Simulation summary

Task: estimate the RPBE//r²SCAN+rVV10 result for the reaction Al(acac)* + F* + Hacac(g) → Al(acac)2* + HF(g) at a top Al atom (originally bonded to 6 F) on six-coordinate site of α-AlF3(01-12) (1.92 nm² cell) (remark: not checked against measurements; a state may be metastable).
Answer: reaction energy of ligand uptake 1.65 eV

Task: estimate the HSE06 ΔSCF on r²SCAN+rVV10 geometries result for a C atom (bonded to 3 H and Al; C-Al 1.98 Å; one of 2 alike) of intact adsorbed Al2Me6 on hydroxylated α-Al2O3(0001), with 15.3 bridging OH per nm² (coverage 0.73 per nm²) (remark: its lab check passed, but had no case like this; partly dissociated, with a bond stretched by over 18%).
Answer: binding energy E_b of the carbon 1s level with respect to the vacuum level of the surface without adsorbates (calibrated to one measured line) 287.66 eV

Q: What does r²SCAN on HSE06 geometries give for Rh on Hf's site in HfZrO4 (Pc) (polar orthorhombic phase, Hf and Zr in alternate (001) planes, charge +1, spin 1, about C1 symmetry, nucleus: Zr with 7 O at 2.03 to 2.33 Å, 3.4 Å from the atom with the most spin) (remark: hardly checked against measurements for such a metal; the isotropic part is numerically unsure by about 3 MHz; the isotropic part lacks core polarization; in a test radical the isotropic part was over 25% off the all-electron value)?
A: The isotropic ⁹¹Zr HFCC is -5.66 MHz.

Q: What does r²SCAN+rVV10 on rev-vdW-DF2 geometries give for an ordered monolayer of the alkyne C10H18 (R-C≡CH → RCC* + ½ H2, R = octyl) on bare Rh(111) (4.6 molecules per nm², 2 per cell) (remark: this kind of calculation missed its lab check; such changes were mostly too negative)?
A: The work-function modification Δϕ due to the coating is -1.40 eV.

Q: What does DFT-r2SCAN give for Mg migration along the coincidence-lattice interface of Rh(111) with Si-terminated 3C-SiC(111) (matched at 4:3 surface cells, rotated by 30°, SiC strained by 0.7% and 0.7%) (remark: this method missed its lab check; an idealized interface)?
A: The migration energy of the Mg–vacancy pair on Rh sites along [-101] is 1.88 eV and the migration energy of the Mg–vacancy pair on Rh sites along [1-21] is 1.88 eV.

Task: estimate the HSE06+D3(BJ)//r²SCAN+rVV10 result for a cluster of 2 Bi atoms on the bare GaN(10-10) surface (unreacted with the surface) (remark: the same calculation in r2SCAN+rVV10 missed its lab check).
Answer: E_upright/heaped − E_flat 2.93 eV

Task: estimate the LAK on r²SCAN geometries result for a Ga atom (bonded to 4 O; 3.58 Å from the defect) at interstitial H (charge +1; as a hydroxyl; nearest metals Ga at 2.4 Å, Ga at 2.6 Å, Ga at 2.8 Å, In at 3.1 Å and Zn at 3.1 Å) in amorphous indium gallium zinc oxide with an atomic ratio of In:Ga:Zn = 2:1:1 (remark: such values missed their lab check; a learned potential made the glass; the sign means little, as η is near 1).
Answer: quadrupole interaction constant C_Q of the ⁷¹Ga nucleus -17.7 MHz

Task: estimate the PBEsol ΔSCF on HSE06 geometries result for an O atom (bonded to 2 Si at 1.62 to 1.65 Å with an angle of 150°; 3.2 Å from the defect's centre; 0.7 Å into the amorphous SiO2 from the interface) at a Si dangling bond (backed by three O) (charge 0; spin moment 1 μB; 3.2 Å into the amorphous SiO2 from the interface) in a stack of SiO2 on Si0.5Ge0.5(001) biaxially strained to the Si lattice constant (remark: atoms' shifts narrowly missed their lab check; one small model of the interface; the alloy is an ordered stand-in).
Answer: O 1s ΔBE, initial-state part (with defect minus without, same atom) 0.07 eV and O 1s ΔBE, final-state part (with defect minus without, same atom) -0.09 eV

Q: What does DFT-PBEsol give for the band of the O-H stretch of OH bonded to three La (3 modes per cell) at the reacting site before the step O-H* + HfCl4 → O-HfCl3* + HCl on hydroxylated hexagonal La2O3(0001), with 10.0 OH per nm² (1.2 nm² cell) (remark: one of several forms of this termination)?
A: The average interatomic distance in the bonds that stretch is 0.971 Å.

Q: What does rev-vdW-DF2 give for the reaction Ru(C2H5)Cp(CO)2* → RuCp(CO)2* + C2H5* on Ru(10-15) precovered with 8.9 NH per nm² (1.69 nm² cell)?
A: The Ru-C bond length in the transition state (breaking bond) is 2.80 Å, the magnitude of the TS imaginary frequency with the slab atoms held fixed is 208 cm^-1, the net atomic Bader charges summed over the adsorbate in the transition state is -0.99 e and the zero-point energy correction to the forward activation energy is -0.07 eV.

Q: What does HSE06 on r²SCAN geometries give for an In atom (bonded to 6 O; 3.74 Å from the defect) at an O vacancy (charge 0; the missing O was bonded to 1 In, 1 Ga and 2 Zn; nearest metals Zn at 1.8 Å, In at 1.9 Å, Zn at 1.9 Å, Ga at 2.5 Å and Zn at 3.4 Å) in amorphous indium gallium zinc oxide with an atomic ratio of In:Ga:Zn = 1:1:2 (remark: such values missed their lab check, which had only other elements; a learned potential made the glass)?
A: The C_Q (e²qQ/h) of ¹¹⁵In is 168 MHz.

Task: estimate the HSE06 ΔSCF result for a Hf atom (bonded to 5 O at 1.93 to 2.13 Å; 2.1 Å from the defect's centre; 1.5 Å into the amorphous HfO2 from the interface) at an O vacancy (charge 0; 0.5 Å into the amorphous In3GaZn2O8 from the interface) in a stack of HfO2 on In3GaZn2O8 (both amorphous) (remark: atoms' shifts narrowly missed their lab check; one small model of the interface; the frozen core made Hf's shifts 21% too large in test molecules).
Answer: Hf 4f binding energy shift with respect to the same atom without the defect 0.07 eV

Task: estimate the rev-vdW-DF2//r²SCAN+rVV10 result for the reaction O-Sc(C5H5)2* + H2O → O-Sc(C5H5)(OH)* + CpH (co-reactant's ligand exchange; following O-H* + ScCp3 → O-Sc(C5H5)2* + CpH; the grafted Sc is bonded to one O and one OH of the surface) on SiO2(101) (α-cristobalite, 4.9 single silanols/nm²) (1.63 nm² cell) (remark: not checked against measurements).
Answer: energy of the separated products relative to the separated reactants 0.27 eV, energy of reaction ΔE_r at the most favourable site studied (reactants and products both separated) -0.49 eV, energy of the adsorbed products relative to the separated reactants, prior to desorption -0.51 eV and gaseous product desorption energy 0.78 eV

Q: What does rev-vdW-DF2 give for Si substituting for one Ni atom at a depth of 4.3 Å in Al-terminated NiAl(100)?
A: The height of Si relative to the top atomic plane of the clean surface is -4.10 Å, the distance of Si from the ideal lattice position is 0.21 Å, the closest silicon–nickel contact distance is 2.41 Å, the closest silicon–aluminum contact distance is 2.60 Å, the partial charge on Si from Bader analysis is -1.34 e and the largest shift in a host atom's position is 0.32 Å.

Task: estimate the harmonic transition-state theory on optB88-vdW//rev-vdW-DF2 result for the reaction Si2H6* → SiH3SiH2* + H* on Si-terminated tetragonal WSi2(112) precovered with 14.5 Si per nm² (1.24 nm² cell) (remark: the same calculation in rev-vdW-DF2 missed its lab check on clean surfaces' barriers; the surface itself rearranges; the layer rearranges into a lower form than its reference; the search may have missed a lower arrangement of the layer).
Answer: common logarithm of the reaction probability per molecule striking the surface from the gas at 300 °C -0.3

Q: What does r²SCAN molecular dynamics give for the Ga knock-on in cubic GaSb (No. 216) (bonded to 4 Sb, 144-atom cell at 0 K, kicked along [-1 -0.72 0.65], 11° from pointing at a bonded neighbour, on a line that passes 0.5 Å from the Sb atom 2.6 Å ahead) (remark: not checked against measurements; the pseudopotentials are a few % off in the closest collision; from the kinematics of one head-on collision with a free atom)?
A: The minimum xenon ion kinetic energy to reach the recoil threshold for any stable defect is 16.6 eV and the minimum electron kinetic energy to reach the recoil threshold for any residual lattice damage is 354 keV.

Task: estimate the ωB97X-D3(BJ) result for the reactant complex of the gas-phase protolysis NbCl5 + PH3 → Nb(PH2)Cl4 + HCl (singlet).
Answer: entropy with respect to the infinitely separated reactants (298 K, 1 bar) -145.2 J/(mol K) and net Hirshfeld charge on the first reactant moiety -0.23 e

Task: estimate the collision theory for hard spheres 5 Å across result for the bimolecular gas-phase insertion step SiF2 + SnCl2 → Sn(SiClF2)Cl (remark: not checked against measurements; no saddle was found, and the real rate may be far lower; may be far slower at low pressure).
Answer: upper limit to log₁₀ k at 100 °C (high-pressure limit, k in cm³ molecule⁻¹ s⁻¹) -9.5, upper limit to log₁₀ k at 200 °C (high-pressure limit, k in cm³ molecule⁻¹ s⁻¹) -9.4, upper limit to log₁₀ k at 300 °C (high-pressure limit, k in cm³ molecule⁻¹ s⁻¹) -9.4 and upper limit to log₁₀ k at 400 °C (high-pressure limit, k in cm³ molecule⁻¹ s⁻¹) -9.4

Q: What does ωB97M-V/C-PCM//B3LYP-D4 give for the aqueous cleavage of the Si-O bond of Si(CH3)2(OH)-OSiH3 (a cluster model of a low-k organosilicate) by HF2⁻ with NH4⁺ (3 further explicit waters, etchant at 1 mol/L, its parts already together, associative path) (remark: this method missed its lab check; in ωB97M-V/SMD it lies below a neighboring minimum, so is no barrier from that side)?
A: The ΔG_TS2 (Si-O breaking + H transfer, T = 25 °C, relative to the free reactants) is 67.1 kJ mol⁻¹.

Task: estimate the optB88-vdW//rev-vdW-DF2 result for the MoCl4 + SiCl3 → MoCl3 + SiCl4 reaction with all species adsorbed on Si-terminated Mo5Si3(110) (remark: this method puts whole depositions too far uphill; a bond is so stretched that an adsorbate may be little more than its pieces).
Answer: reaction energy relative to isolated adsorbed species, without coadsorbate interactions 0.16 eV

Q: What does LAK ΔSCF on r²SCAN geometries give for an O atom (bonded to 1 Al at 1.83 Å and 2 Hf at 2.02 to 2.19 Å; bonded to the added Al; 1.9 Å into the monoclinic HfO2(010) from the electrode's outer plane) at Al on Ti's site (in the electrode's outer plane) in a stack of monoclinic HfO2(010) slab contacted on both sides by TiN(001), with a surplus of 7.5 O atoms nm⁻² (remark: atoms' shifts narrowly missed their lab check; one small model of the interface; the shift's zero is unsure by a few tenths of an eV)?
A: The BE(O 1s) − mean BE(O 1s in defect-free monoclinic HfO2(010), 3–5.5 Å from the metal) is -0.47 eV.

Task: estimate the ωB97M-V/C-PCM//B3LYP-D4 result for the reaction of Si(OH)2F-NHSiH3 (Si3N4 cluster model) with two HF in water to break the Si–N bond (3 further explicit waters, etchant at 1 mol/L, its parts already together, an alternative to the lowest path found, associative path) (remark: this method missed its lab check; ωB97M-V's Si-N barriers are far below those from measured etch rates).
Answer: Gibbs free energy barrier at 25 °C (largest rise from the reactants or any preceding minimum) 54.9 kJ mol⁻¹

Task: estimate the LDA on r²SCAN+rVV10 geometries result for a shorted capacitor of monoclinic (P21/c) Hf0.5Zr0.5O2 (001) between RuAl(110) electrodes (8 cation planes thick, ordered alloy, clamped to the polar phase's lattice, twofold axis a along the polar phase's long axis, CsCl-type RuAl strained to fit the film, abrupt single-domain model) (remark: the same calculation in HSE06 missed its lab check).
Answer: electron barrier height averaged over both interfaces 0.99 eV and p-type SBH (average of both contacts) 2.76 eV

Task: estimate the HSE06 on r²SCAN geometries result for a Ga atom (bonded to 4 O; 3.55 Å from the defect) at an O vacancy (charge +2; the missing O was bonded to 3 Ga; nearest metals Ga at 2.0 Å, Ga at 2.2 Å, Ga at 2.2 Å, Ga at 3.1 Å and Ga at 3.6 Å) in amorphous Ga-Zn oxide (Ga:Zn = 5:1) (remark: such values missed their lab check; a learned potential made the glass).
Answer: quadrupole interaction constant C_Q of the ⁷¹Ga nucleus 21.7 MHz